Computed values

Crystal  Symmetry  Method  Result
Sr3Pd7Cu2  R-3m  r2SCAN  mean Bader charge (Sr) 1.36 e; mean Bader charge (Pd) -0.59 e; mean Bader charge (Cu) 0.04 e
Co<sub>8</sub>Ni<sub>3</sub>  C2/m  r2SCAN  electrons per atom (filled shells, Co 3d) 7.7; band centre from the Fermi level (filled shells, Co 3d) -2.95 eV; electrons per atom (filled shells, Ni 3d) 8.8; band centre from the Fermi level (filled shells, Ni 3d) -2.34 eV